First-principles data

formula, symmetry, theory, remark, result
AsKNa2, #225, HSE12, -, mean atomic volume 24.7 Å³/atom
Ta10MoW, P-1, GGA-PBEsol, -, calculated E_g 0.00 eV
C4TaZr3, #221, GGA-PBEsol, -, E_form -0.88 eV atom⁻¹
Al2GaN4Y, #6, LDA, doubtful: it includes the strain energy of another functional's geometry, E_form -1.40 eV atom⁻¹